When Ru2HfSi (space group Fm-3m) is calculated with r²SCAN, the bulk modulus divided by modulus of rigidity is 2.02, the longitudinal acoustic velocity is 5.92 km/s, the shear sound velocity is 3.23 km/s, the average sound speed v$_{avg}$ is 3.60 km/s, the Debye temperature θ$_{D}$ is 440 K and the minimum phonon thermal conductivity is 1.2 W/m·K.

We ran r²SCAN+U on Ra2Cu(PO4)2 (space group C2/m) and found that its E$_{form}$ is -2.72 eV atom⁻¹.

We ran r²SCAN on Co3RhS6 (space group R-3) and found that its magnetic moment per atom is 0.00 μB per atom.

We ran r²SCAN+U on Mn$_{9}$Al$_{2}$Si$_{8}$O$_{24}$(OH)$_{8}$ (space group P$\bar{1}$) and found that its Mn 3d electron count per atom (filled states) is 5.2, its occupied Mn 3d band center relative to the valence band maximum is -2.39 eV, its Al 3p electron count per atom (filled states) is 0.7, its occupied Al 3p band center relative to the valence band maximum is -5.99 eV, its H 1s electron count per atom (filled states) is 0.3 and its occupied H 1s band center relative to the valence band maximum is -7.60 eV.

When TiRhCuGa intermetallic (space group F$\bar{4}$3m) is calculated with r²SCAN, the minimum Rh–Ga interatomic distance is 2.62 angstrom, the minimum Ti–Cu interatomic distance is 2.62 angstrom and the minimum Ti–Rh interatomic distance is 2.62 angstrom.

When Rb$_{2}$CdNp$_{2}$Se$_{6}$ (rubidium cadmium neptunium selenide) (space group C2/m) is calculated with r²SCAN+rVV10 shifted to the HSE06 gap, the computed absorption edge offset above E$_{g}$ is 0.23 eV, the direct absorption edge (α = 10 μm⁻¹) is 2.67 eV, the linear absorption coefficient (direct transitions, 589 nm) is 0.33 per μm and the ideal solar cell efficiency η (thickness L = 0.5 μm, direct absorption) is 16.1 %.

We ran r²SCAN on VMn2As (space group Fm-3m) and found that its average Bader charge of V is 0.60 e, its average Bader charge of Mn is 0.24 e and its average Bader charge of As is -1.09 e.

When PdSb2S4 (space group P21/c) is calculated with r²SCAN+rVV10 shifted to the HSE06 gap, the principal refractive index at 589 nm (5° from a) is 3.47, the refractive index (589 nm, nearly ⊥ ab plane) is 3.92 and the RI at 589 nm (along b) is 4.34.

When Sc$_{4}$CCl$_{6}$ (space group Pbam) is calculated with r²SCAN, the minimum Sc–C interatomic distance is 2.26 angstrom and the minimum Sc–Cl interatomic distance is 2.55 angstrom.

When MoNiGe (molybdenum nickel germanide) (space group Pnma) is calculated with r²SCAN, the average Bader charge of Mo is 0.64 e, the average Bader charge of Ni is -0.29 e and the average Bader charge of Ge is -0.35 e.

When La$_{3}$SI$_{7}$ (space group P3m1) is calculated with r²SCAN+rVV10, the minimum La–S interatomic distance is 2.76 angstrom and the minimum La–I interatomic distance is 3.18 angstrom.

When GdPdZn (space group P-62m) is calculated with r²SCAN (remark: metallic, and in good metals electrons carry most of the heat), the bulk modulus divided by modulus of rigidity is 3.20, the longitudinal acoustic velocity is 3.79 km/s, the shear sound velocity is 1.78 km/s, the average sound speed v$_{avg}$ is 2.00 km/s, the Debye temperature θ$_{D}$ is 220 K and the minimum phonon thermal conductivity is 0.56 W/m·K.

We ran HSE06 on Mn$_{3}$Cr$_{3}$O$_{8}$ (manganese chromium oxide) (space group C2/m) and found that its computed E$_{gap}$ is 2.49 eV.

We ran r²SCAN+rVV10 on Ba$_{4}$GaAs$_{4}$ (barium gallium arsenide) (space group P4$_{2}$/nmc) and found that its average Bader charge of Ba is 1.32 e, its average Bader charge of Ga is 0.46 e and its average Bader charge of As is -1.43 e.

When C$_{22}$H$_{12}$N$_{2}$O$_{2}$S (space group P$\bar{1}$) is calculated with r²SCAN, the r2SCAN E$_{g}$ w/o SOC is 1.09 eV.

We ran r²SCAN+rVV10 on Sc$_{2}$H$_{2}$BrCl$_{3}$ (space group P3m1) and found that its mean Sc Bader volume is 9.5 Å³, its mean H Bader volume is 6.2 Å³, its mean Br Bader volume is 29.1 Å³ and its mean Cl Bader volume is 26.2 Å³.

We ran r²SCAN on Cs$_{5}$Hg$_{19}$ intermetallic (space group I4/m) and found that its mean Cs Bader volume is 37.0 Å³ and its mean Hg Bader volume is 32.5 Å³.

We ran r²SCAN+rVV10 on CsK5O2I2 (space group Cmmm) and found that its magnitude of the O quadrupole coupling constant is 0.958 MHz, its frequency of the uppermost O NQR line is 0.287 MHz, its EFG V$_{zz}$ (I) is 3.78 ×10²¹ V/m², its I-site field-gradient asymmetry parameter is 0.08, its magnitude of the I quadrupole coupling constant is 62.8 MHz and its frequency of the uppermost I NQR line is 18.8 MHz.

We ran r²SCAN on CrRh$_{5}$Ga$_{4}$ intermetallic (space group Pmmm) and found that its computed E$_{gap}$ is 0.00 eV.

We ran r²SCAN on Pd$_{2}$CuZn intermetallic (space group P4/mmm) and found that its N_4d(E$_{F}$) of Pd in states/(eV·Pd atom) is 0.092, its N_3d(E$_{F}$) of Cu in states/(eV·Cu atom) is 0.11 and its N_3d(E$_{F}$) of Zn in states/(eV·Zn atom) is 0.005.

When Ca$_{7}$Ag$_{3}$N$_{2}$ (calcium silver nitride) (space group Cmmm) is calculated with r²SCAN (remark: metallic, and in good metals electrons carry most of the heat), the bulk modulus divided by modulus of rigidity is 2.09, the longitudinal acoustic velocity is 4.51 km/s, the shear sound velocity is 2.44 km/s, the average sound speed v$_{avg}$ is 2.72 km/s, the Debye temperature θ$_{D}$ is 283 K and the minimum phonon thermal conductivity is 0.64 W/m·K.

When BaUO$_{2}$(PO$_{4}$)F (space group P2$_{1}$/c) is calculated with r²SCAN shifted to the HSE06 gap, the RI at 589 nm (along b) is 1.75, the principal refractive index at 589 nm (15° from a) is 1.77 and the index of refraction at 589 nm for light polarized 18° from the c-axis is 1.82.

We ran r²SCAN on Th$_{2}$CF$_{2}$ (space group P$\bar{3}$m1) and found that its density of states at the Fermi level with spin-orbit coupling is 0.28 per eV per atom.

When MgH$_{2}$P$_{2}$O$_{6}$·4H$_{2}$O (space group P$\bar{1}$) is calculated with r²SCAN+rVV10, the electron density-of-states effective mass is 1.0 m₀, the CB effective density of states at 300 K is 2.6e+19 cm⁻³, the energy separation to the next conduction band is 0.88 eV, the m$_{h}$* is 3.5 m₀, the hole density-of-states effective mass is 5.3 m₀ and the 300 K effective density of valence-band states N$_{V}$ is 3.1e+20 cm⁻³.